At the transition-state theory on optB88-vdW//r2SCAN+rVV10 (no better than guessing on published processes) level, the initial uptake of Mo(CO)6 after the inhibitor ethanol (100 Pa; a layer with a one-molecule gap in each cell wherever it stays) on bare Mo(110) surface relative to amorphous SiO2 with 4.1 OH nm⁻² (at 10 Pa precursor) (remark: r2SCAN+rVV10 missed its lab check on sticking probabilities; first steps on ideal surfaces, not a film's selectivity; one patch of a glass that a learned potential made; the slab has a lower form; this approach missed its lab check on selectivity; uptake on Mo(110) is rough) shows a log10 of the relative uptake rate on Mo(110) versus SiO2 at 150 °C of 7.1, a log10 of the relative uptake rate on Mo(110) versus SiO2 at 250 °C of 6.6 and a log10 of the relative uptake rate on Mo(110) versus SiO2 at 350 °C of 6.2.